Computed values

a-InGaZnO (In:Ga:Zn = 5:1:6), O atom (bonded to 4 In and 1 Zn; to 3 In and 1 Zn without the defect; 2.56 Å from the defect) at an O vacancy holding one H (charge +1; as H on metal; the missing O was bonded to 2 In and 2 Zn; nearest metals In at 1.8 Å, In at 2.1 Å, Zn at 2.4 Å, Zn at 2.7 Å and Zn at 2.9 Å) by HSE06 on r2SCAN geometries (remark: such values missed their lab check; a learned potential made the glass; includes a lasting rearrangement of the glass) => ¹⁷O C_Q 1.47 MHz
a-In-Zn-O (cation ratio In:Zn = 1:2), O atom (bonded to 3 In; 2.98 Å from the defect) at an O vacancy holding two H (charge +2; as one H on metal and a hydroxyl; the missing O was bonded to 2 In and 2 Zn; nearest metals Zn at 1.9 Å, In at 2.4 Å, Zn at 2.7 Å, In at 2.7 Å and Zn at 3.1 Å) by HSE06 on r2SCAN geometries (remark: such values missed their lab check; a learned potential made the glass) => ¹⁷O C_Q 4.98 MHz
amorphous In-Ga-Zn oxide (In:Ga:Zn = 1:1:4), O atom (bonded to 1 Ga and 2 Zn; to 1 Ga and 3 Zn without the defect; 3.36 Å from the defect) at an O vacancy holding one H (charge -1; as H on metal; the missing O was bonded to 1 In and 3 Zn; nearest metals Zn at 1.7 Å, Zn at 1.9 Å, Zn at 2.0 Å, In at 2.4 Å and Zn at 3.6 Å) by HSE06 on r2SCAN geometries (remark: such values missed their lab check; a learned potential made the glass; it may ionize in a larger cell; metals trap two of the electrons, and in HSE06 such forms are almost never as stable as charge +1; includes a lasting rearrangement of the glass) => ¹⁷O C_Q 4.79 MHz
a-InGaZnO (In:Ga:Zn = 4:2:3), O atom (bonded to 2 In and 2 Zn; 2.87 Å from the defect) at an O vacancy with one H 3.5 Å away (charge -1; as H on metal; the missing O was bonded to 3 In and 1 Zn; the metals nearest to the vacant site are In at 1.9 Å, In at 2.2 Å, In at 2.2 Å, In at 2.4 Å and Zn at 2.9 Å) by LAK on r2SCAN geometries (remark: such values missed their lab check; a learned potential made the glass; it may ionize in a larger cell; metals trap two of the electrons, and in HSE06 such forms are almost never as stable as charge +1; the sign means little, as η is near 1) => ¹⁷O C_Q -2.34 MHz
amorphous InGaZnO4 quenched at 270 K/ps, O atom (bonded to 2 In and 1 Ga; to 2 In, 1 Ga and 1 Zn without the defect; 2.64 Å from the defect) at an O vacancy with one H 3.0 Å away (charge -1; as H on metal; the missing O was bonded to 1 In, 1 Ga and 1 Zn; the metals nearest to the vacant site are Zn at 1.6 Å, In at 2.0 Å, Ga at 2.5 Å, Zn at 3.1 Å and Zn at 3.5 Å) by HSE06 on r2SCAN geometries (remark: such values missed their lab check; a learned potential made the glass; it may ionize in a larger cell; metals trap two of the electrons, and in HSE06 such forms are almost never as stable as charge +1; includes a lasting rearrangement of the glass) => ¹⁷O C_Q -2.86 MHz
a-InGaZnO (In:Ga:Zn = 3:1:2), O atom (bonded to 1 In, 1 Ga and 2 Zn; 2.88 Å from the defect) at an O vacancy holding two H (charge 0; as two H on metals; the missing O was bonded to 1 In and 2 Zn; nearest metals Zn at 2.0 Å, In at 2.0 Å, Zn at 2.3 Å, In at 3.2 Å and Ga at 3.5 Å) by HSE06 on r2SCAN geometries (remark: such values missed their lab check; a learned potential made the glass) => ¹⁷O C_Q 2.30 MHz
amorphous Ga-Zn oxide (Ga:Zn = 5:1), O atom (bonded to 3 Ga at 1.89 to 1.97 Å), defect-free, quenched sample 5 by r2SCAN with semicore states (remark: such values missed their lab check; a learned potential made the glass) => ¹⁷O C_Q 5.59 MHz
a-InGaZnO (In:Ga:Zn = 1:1:2), O atom (bonded to 2 In and 2 Zn; 3.98 Å from the defect) at interstitial H (charge +1; as a hydroxyl; nearest metals Ga at 2.4 Å, Zn at 2.5 Å, Ga at 2.7 Å, Zn at 2.8 Å and In at 2.9 Å) by LAK on r2SCAN geometries (remark: such values missed their lab check; a learned potential made the glass) => ¹⁷O C_Q 1.93 MHz
amorphous Ga2O3, O atom (bonded to 3 Ga at 1.84 to 2.01 Å), defect-free, quenched sample 5 by LAK on r2SCAN geometries (remark: such values missed their lab check; a learned potential made the glass) => ¹⁷O C_Q 5.73 MHz
a-InGaZnO (In:Ga:Zn = 4:1:1), O atom (bonded to 2 In and 1 Ga; 3.72 Å from the defect) at an O vacancy holding two H (charge +2; as one H on metal and a hydroxyl; the missing O was bonded to 3 In; nearest metals In at 2.1 Å, In at 2.1 Å, In at 2.2 Å, In at 3.0 Å and In at 3.5 Å) by HSE06 on r2SCAN geometries (remark: such values missed their lab check; a learned potential made the glass; the structure isn't a minimum in HSE06) => ¹⁷O C_Q 5.13 MHz
a-InGaZnO (In:Ga:Zn = 1:4:1), O atom (bonded to 3 Ga; 3.63 Å from the defect) at an O vacancy holding one H (charge -1; as H on metal; the missing O was bonded to 2 Ga and 1 Zn; nearest metals Zn at 1.6 Å, Ga at 1.7 Å, Ga at 1.9 Å, Ga at 3.2 Å and Ga at 3.2 Å) by LAK on r2SCAN geometries (remark: such values missed their lab check; a learned potential made the glass; metals trap two of the electrons, and in HSE06 such forms are almost never as stable as charge +1) => ¹⁷O C_Q 4.84 MHz
a-InGaZnO (In:Ga:Zn = 3:1:1), O atom (bonded to 3 In and 1 Zn; 3.99 Å from the defect) at an O vacancy holding one H (charge +1; as H on metal; the missing O was bonded to 4 In; nearest metals In at 2.1 Å, In at 2.3 Å, In at 2.3 Å, In at 2.5 Å and In at 3.1 Å) by HSE06 on r2SCAN geometries (remark: such values missed their lab check; a learned potential made the glass) => ¹⁷O C_Q 2.37 MHz
a-Ga-Zn-O (cation ratio Ga:Zn = 2:1), O atom (bonded to 3 Ga; 3.26 Å from the defect) at interstitial H (charge +1; as a hydroxyl; nearest metals Zn at 2.3 Å, Ga at 2.4 Å, Zn at 2.8 Å, Ga at 3.0 Å and Ga at 3.1 Å) by LAK on r2SCAN geometries (remark: such values missed their lab check; a learned potential made the glass) => ¹⁷O C_Q 5.19 MHz
a-In2O3, O atom (bonded to 4 In; 1.82 Å from the defect) at an O vacancy holding two H (charge +2; as one H on metal and a hydroxyl; the missing O was bonded to 3 In; nearest metals In at 2.2 Å, In at 2.3 Å, In at 2.4 Å, In at 3.2 Å and In at 3.2 Å) by HSE06 on r2SCAN geometries (remark: such values missed their lab check; a learned potential made the glass) => ¹⁷O C_Q -3.22 MHz
amorphous In-Ga-Zn oxide (In:Ga:Zn = 1:2:1), O atom (bonded to 2 Ga and 1 Zn; to 2 Ga and 2 Zn without the defect; 1.80 Å from the defect) at an O vacancy holding two H (charge +2; as one H on metal and a hydroxyl; the missing O was bonded to 2 Ga and 1 Zn; nearest metals Ga at 1.6 Å, Zn at 2.7 Å, Ga at 2.8 Å, Ga at 2.8 Å and Ga at 3.1 Å) by r2SCAN (remark: such values missed their lab check; a learned potential made the glass; the sign means little, as η is near 1) => ¹⁷O C_Q -3.66 MHz, η_Q 0.96
amorphous In-Ga-Zn oxide (In:Ga:Zn = 2:1:1), O atom (bonded to 3 In and 1 Ga; 2.60 Å from the defect) at an O vacancy holding two H (charge 0; as two H on metals; the missing O was bonded to 1 In, 2 Ga and 1 Zn; nearest metals Ga at 1.7 Å, Zn at 1.8 Å, In at 2.2 Å, Ga at 3.1 Å and In at 3.7 Å) by HSE06 on r2SCAN geometries (remark: such values missed their lab check; a learned potential made the glass; the sign means little, as η is near 1) => ¹⁷O C_Q 1.73 MHz